Simulation summary

MS-PBEl gives A15 Nb3Pt [Pm-3n] a DOS within ~0.4 eV of EF of 1.085 states/eV per atom. r2SCAN predicts that Ag2CuSnSe4 [I-42m] has a DOS within ~0.4 eV of EF of 0.500 states/eV per atom. LAK gives AuAl7 [Fm-3m] (remark: doubtful) a DOS within ~0.4 eV of EF of 0.319 states/eV per atom. r2SCAN gives neutral antisite Hf on the Nb sublattice in orthorhombic HfNb2B4 [Immm] (supercell size: 35 atoms) a DOS within ~0.4 eV of EF of 0.158 states/eV per atom.